Calculated properties

amorphous HfO2 with 6.7 F per nm², bis(ethylcyclopentadienyl)ruthenium adsorbed on a full inhibitor layer of aniline (bound by aniline → aniline*; 3.3 per nm²), less one molecule per cell,, 1.19 nm² cell, gas at 10 Pa by transition-state theory on rev-vdW-DF2//r2SCAN+rVV10 (remark: not checked against measurements; one patch of a glass that a learned potential made; the slab has a lower form; with estimated vibrations) => log10 of the equilibrium fractional coverage by the intact molecule, ignoring reactions (250 °C) -5.8